SnSi3 [Cm]
functional: r²SCAN
density of states within about 0.4 eV of the Fermi energy: 0.121 states/eV per atom